DFT results

Fe3Ni2 [I4/mmm] by DFT-PBEsol → cell volume per atom 10.8 Å^3/atom
Pt3Se4Te2 [C2/m, monoclinic] by r²SCAN+D3(BJ) → cell volume per atom 22.2 Å^3/atom
CaTiPt2Al [I-4m2] by HISS → cell volume per atom 19.1 Å^3/atom
Hg3STeSe [P21, monoclinic] by DFT-PBEsol → cell volume per atom 29.3 Å^3/atom
Zr6CN5 [R32, rhombohedral] by DFT-HSE06 → cell volume per atom 12.4 Å^3/atom
TiCrC2 [R3m] by SevenNet-0 (machine-learned potential) → cell volume per atom 9.3 Å^3/atom
ordered Ba2Al0.5Ga0.5Te4 [Pm, monoclinic] by DFT-r2SCAN → cell volume per atom 37.4 Å^3/atom
MgNiSi [P4/nmm, tetragonal] by PET-OMAD-S (machine-learned potential) → cell volume per atom 14.9 Å^3/atom